Q: What does MACE-MPA-0 (machine-learned potential) give for trigonal PbHg5Se6 [P3m1] (remark: without LO-TO splitting)?
A: The highest optical phonon frequency at Γ is 152 1/cm.

Q: What does DFT (PBE) give for rhombohedral Mo3N2 [R3m]?
A: The density of electronic states g(E) within roughly 0.2 eV on either side of the Fermi level is 0.542 states/eV per atom.